crystal; case; theory; remark; mean Z*_aa(F) [e]; bb component of the Born effective charge tensor averaged over F sites [e]; mean Born effective charge Z*_cc of F [e]
perovskite SrZrO3 with 1 Sc for Zr and 1 F for O in 8 formula units; lowest arrangement found, stress-free, space group P1, pseudocubic axes a ≤ b ≤ c; PBEsol on r2SCAN+rVV10 geometries; not checked against measurements; -1.31; -1.21; -2.30